Simulation summary

PBE0+SOC run on ZnPbF6 (R-3), uniaxial [1-100] strain of +3%, laterally clamped finished: theoretical band gap Eg = 4.89 eV
revTPSS run on V2CGe (P63/mmc) finished: theoretical band gap Eg = 0.00 eV [experiment: band gap 0 eV (MAX phase, a metal, no gap)]